Computed values

At the band alignment (HSE06, as a correction to r²SCAN+rVV10) level, a (001)-oriented surface of monoclinic ordered Mg$_{0.8}$Cd$_{0.2}$Te in P2$_1$, no. 4 (against: water) (remark: about 0.4 eV less on a face of like energy) shows a HSE06 driving force for photocatalytic H₂ evolution at pH 7 of 0.81 eV and a min(HER margin, OER margin) at pH = 7 (HSE06, most stable surface) of 0.81 eV.

According to band alignment (HSE06, as a correction to r²SCAN+rVV10), a (10$\bar{1}$0)-oriented surface of trigonal ordered Ge$_{0.0625}$Si$_{0.9375}$C in P3m1, no. 156 (against: water) has a HSE06 driving force for photocatalytic H₂ evolution at pH 7 of 1.03 eV, an E(O₂/H₂O) − E$_V$ (HSE06, pH 7) of 0.54 eV and a min(HER margin, OER margin) at pH = 7 (HSE06, most stable surface) of 0.54 eV.

According to band alignment (HSE06, as a correction to r²SCAN+rVV10), a (0001)-oriented surface of rhombohedral N$_2$H$_8$ThW$_6$S$_{20}$Br$_{14}$ in R$\bar{3}$, no. 148 (against: water) has a HSE06 driving force for photocatalytic H₂ evolution at pH 7 of 1.92 eV, an E(O₂/H₂O) − E$_V$ (HSE06, pH 7) of -0.06 eV and a HSE06 minimum band-edge margin for overall water splitting at neutral pH of -0.06 eV.

At the band alignment (HSE06, as a correction to r²SCAN+rVV10) level, a (01$\bar{1}$2)-oriented surface of rhombohedral ZnSrBaTeO$_6$ in R$\bar{3}$, no. 148 shows a HSE06 driving force for photocatalytic H₂ evolution at pH 7 of 2.61 eV, an E(O₂/H₂O) − E$_V$ (HSE06, pH 7) of 0.41 eV and a min(HER margin, OER margin) at pH = 7 (HSE06, most stable surface) of 0.41 eV.

According to band alignment (HSE06, as a correction to r²SCAN), the (110) surface of SrCdSiSe4 in Ama2 (against: water) has a HSE06 driving force for photocatalytic H₂ evolution at pH 7 of 0.77 eV, an E(O₂/H₂O) − E$_V$ (HSE06, pH 7) of 1.02 eV and a HSE06 minimum band-edge margin for overall water splitting at neutral pH of 0.77 eV.

According to band alignment (HSE06, as a correction to r²SCAN+rVV10), the (010) surface of LiCuSiS3 in Cc (remark: a learned potential puts a cut that couldn't be used 0.12 J/m² lower) has a HSE06 driving force for photocatalytic H₂ evolution at pH 7 of 1.09 eV, an E(O₂/H₂O) − E$_V$ (HSE06, pH 7) of 0.75 eV and a min(HER margin, OER margin) at pH = 7 (HSE06, most stable surface) of 0.75 eV.

At the band alignment (HSE06, as a correction to r²SCAN+rVV10) level, a (001)-oriented surface of triclinic tungsten sulfide W$_7$S$_{30}$ in P1, no. 1 (against: water) shows a HSE06 driving force for photocatalytic H₂ evolution at pH 7 of 0.57 eV, an E(O₂/H₂O) − E$_V$ (HSE06, pH 7) of 0.75 eV and a min(HER margin, OER margin) at pH = 7 (HSE06, most stable surface) of 0.57 eV.

According to band alignment (HSE06, as a correction to r²SCAN+rVV10), a (11$\bar{1}$)-oriented surface of monoclinic ordered CuGa$_{0.5}$Al$_{0.5}$SeS in C2, no. 5 has a HSE06 driving force for photocatalytic H₂ evolution at pH 7 of 0.27 eV, an E(O₂/H₂O) − E$_V$ (HSE06, pH 7) of 0.72 eV and a min(HER margin, OER margin) at pH = 7 (HSE06, most stable surface) of 0.27 eV.